compound; case; theory; remark; base-10 log of the elementary-step rate constant, in s⁻¹, from the adsorbed initial state at 300 °C; base-10 log of the elementary-step rate constant, in s⁻¹, from the adsorbed initial state at 400 °C
α-cristobalite SiO2(101) with 4.9 single silanols per nm²; reaction O-H* + AsCl3 → O-AsCl2* + HCl (first ligand exchange), 1.63 nm² cell; transition-state theory on HSE06-D3(BJ)//r²SCAN+rVV10 with a CCSD(T) cluster correction; r2SCAN+rVV10 missed its lab check on barriers; 2.0; 3.4